First-principles data

compound	space group	case	theory	remark	surface energy [J/m2]
MgNiIn	#62	(010) face, 6.4 Å slab	rev-vdW-DF2	doubtful: it includes the strain energy of another functional's geometry	1.07
Cr8N	#136	(100) face, 4.1 Å slab	HSE12	doubtful: it includes the strain energy of another functional's geometry	3.58
RhPt2Al3	#123	(110) face, 8.2 Å slab	PET-OMAD-S (machine-learned potential)	-	1.48
Ba2TaS2Se2	#139	(100) face, 9.5 Å slab	PET-MAD-S 1.6 (machine-learned potential)	-	0.57
MgZrNi2Bi2	I-42d	(110) surface, 4.4 Å film	PET-OMat-S (machine-learned potential)	-	0.96
K2SbBr5	#5	(001) face, 15.7 Å slab	HSE06	doubtful: it includes the strain energy of another functional's geometry	0.06
HfNbAg	#129	(001) face, 9.6 Å slab	r²SCAN+D3(BJ)-ATM+SOC	-	3.41
Hf3Cr2N5	#139	(110) face, 8.8 Å slab	r²SCAN+rVV10	-	1.57
Ni2B	#62	(001) face, 12.5 Å slab	PBEsol	-	2.50
ZnSi2O5	Cmcm	(001) surface, 9.7 Å film	MACE-MPA-0+D3(BJ) (machine-learned potential)	-	0.83
CaYRh2	#123	(110) face, 9.5 Å slab	PBEsol	-	1.33
TiCo6Sn6	#191	(10-11) face, 8.0 Å slab	PBEsol	doubtful	1.38
BaMn2C2	#139	(100) face, 8.9 Å slab	r2SCAN	doubtful: it includes the strain energy of another functional's geometry	1.63
WCo2Ni	#119	(100) face, 3.5 Å slab	EAM (force field)	-	2.24
MoCr8	#139	(101) face, 8.1 Å slab	HSE06	doubtful: it includes the strain energy of another functional's geometry	3.85
CuGaAl	P4/nmm	(101) surface, 9.9 Å film	r²SCAN+D3(BJ)	-	1.56
ScPtIn2	#63	(001) face, 3.8 Å slab	HSE06	doubtful: it includes the strain energy of another functional's geometry	1.35
Na2UO4	Pbam	(100) surface, 14.2 Å film	MACE-MPA-0 (machine-learned potential)	-	0.56
Ru5Ni2	#166	(10-11) face, 11.4 Å slab	PBEsol	-	2.85
MgAuAg3	#63	(010) face, 10.4 Å slab	MACE-MPA-0 (machine-learned potential)	-	0.83
Ta3VW4	#123	(110) face, 11.2 Å slab	HSE06	doubtful: it includes the strain energy of another functional's geometry	3.16
Cd3Zn2Se2Te3	Imm2	(100) surface, 6.5 Å film	optB88-vdW	doubtful: it includes the strain energy of another functional's geometry	0.38
Sc4FeGa3	#123	(110) face, 6.8 Å slab	PBEsol	-	1.57
CaIrNiP2	#119	(100) face, 7.9 Å slab	LDA	doubtful: it includes the strain energy of another functional's geometry	1.27
Ca2MgCu4	#140	(101) face, 15.0 Å slab	PET-OMAD-S (machine-learned potential)	-	0.90
HfIr5Al4	#123	(110) face, 8.4 Å slab	PBEsol	-	2.46
V2RhC	#160	(11-20) face, 8.5 Å slab	PBEsol	-	3.17
InGa4PAs4	#44	(010) face, 8.1 Å slab	PBEsol	-	0.66
YAu6Al	#12	(010) face, 8.6 Å slab	PBEsol	-	1.20
In2Ga2STe5	#8	(010) face, 8.3 Å slab	optPBE-vdW	doubtful: it includes the strain energy of another functional's geometry	0.33
Pt2Cu13	#2	(001) face, 10.9 Å slab	r²SCAN+SOC	doubtful: it includes the strain energy of another functional's geometry	1.80
CeTiGe	#129	(100) face, 6.0 Å slab	PBEsol	-	1.60